First-principles data

Formula  Symmetry  System  Theory  Remark  Isotropic ¹⁷⁷Hf hyperfine coupling a [MHz]  Axial ¹⁷⁷Hf hyperfine coupling b (A∥ = a + 2b) [MHz]
monoclinic HfO2  P21/c  Al on Hf's site next to N on O's site, charge -1, spin 1/2, on the O site with 3 Hf at a mean 2.08 Å, about C1 symmetry, nucleus: Hf with 6 O at 2.03 to 2.28 Å and 1 N at 2.17 Å, 2.17 Å from the atom with the most spin  r2SCAN on HSE06 geometries  this charge is never the stable one; the isotropic part lacks core polarization  -30.6  1.05